DFT results

r2SCAN+rVV10 predicts that Na4YNp3Se8 [R-3m] has a mean Bader charge (Na) of 0.86 e, a mean Bader charge (Y) of 1.96 e, a mean Bader charge (Np) of 1.78 e and a mean Bader charge (Se) of -1.34 e.
r2SCAN+rVV10 gives Ba4RhI5 [C2/m] a mean Bader charge (Ba) of 1.35 e, a mean Bader charge (Rh) of -1.64 e and a mean Bader charge (I) of -0.75 e.